DFT results

When TaTiN2 in No. 157 is calculated with SevenNet-0 (machine-learned potential), the G_VRH is 75.68 GPa, the aggregate Young's modulus Y (VRH) is 206.9 GPa, the elastic constant C11 is 345.8 GPa, the elastic constant C12 is 230.4 GPa, the elastic constant C13 is 185.6 GPa and the elastic constant C33 is 439.6 GPa.
When Na2TiF6 (disodium hexafluorotitanate) in No. 162 is calculated with DFT-PBEsol, the G_VRH is 24.31 GPa, the aggregate Young's modulus Y (VRH) is 61.63 GPa, the elastic constant C11 is 69.77 GPa, the elastic constant C12 is 25.50 GPa, the elastic constant C13 is 33.08 GPa and the elastic constant C33 is 76.99 GPa.
When BaW2O6 in C2/m is calculated with PET-MAD-S 1.6 (machine-learned potential), the G_VRH is 41.87 GPa, the aggregate Young's modulus Y (VRH) is 110.8 GPa, the Poisson's ratio (Voigt–Reuss–Hill average) is 0.323, the longitudinal wave speed cL in a polycrystal is 4.682 km/s, the polycrystalline transverse sound velocity is 2.392 km/s and the θD^el is 322.4 K.
We ran SevenNet-0 (machine-learned potential) on Y3NiGa3Si2 in No. 189 and found that its G_VRH is 25.77 GPa, its aggregate Young's modulus Y (VRH) is 69.90 GPa, its elastic constant C11 is 99.87 GPa, its elastic constant C12 is 68.01 GPa, its elastic constant C13 is 64.77 GPa and its elastic constant C33 is 141.1 GPa.